First-principles data

According to PBEsol on rescaled r2SCAN geometries, the point defect N_i in Al2Pt in Fm-3m (in equilibrium with N2 at 1 bar, compound phases excluded) (remark: not checked against measurements; the lowest interstitial has a host atom off its site, which may take a high barrier to reach; in the undisturbed crystal it would dissolve less, bind to vacancies much more strongly and perhaps move faster) has a base-10 logarithm of the solid solubility of nitrogen at 100 °C in atoms per matrix atom of -6.9, a base-10 logarithm of the solid solubility of nitrogen at 400 °C in atoms per matrix atom of -5.3 and a base-10 logarithm of the solid solubility of nitrogen at 800 °C in atoms per matrix atom of -4.5.
At the DFT (r2SCAN) level, the point defect N_i in CoSi in P213 (NH3 and H2 partial pressures of 1 bar each, compound formation neglected) (remark: not checked against measurements) shows a base-10 logarithm of the solid solubility of nitrogen at 100 °C in atoms per matrix atom of -47.4, a base-10 logarithm of the solid solubility of nitrogen at 400 °C in atoms per matrix atom of -25.7 and a base-10 logarithm of the solid solubility of nitrogen at 800 °C in atoms per matrix atom of -15.5.
According to r2SCAN+rVV10 on rescaled r2SCAN geometries, the point defect N_i in AlCTa2 in P63/mmc (NH3 and H2 partial pressures of 1 bar each, compound formation neglected) (remark: not checked against measurements; beyond the dilute limit, so only a formal value) has a base-10 logarithm of the solid solubility of nitrogen at 100 °C in atoms per matrix atom of 14.8, a base-10 logarithm of the solid solubility of nitrogen at 400 °C in atoms per matrix atom of 8.5 and a base-10 logarithm of the solid solubility of nitrogen at 800 °C in atoms per matrix atom of 5.7.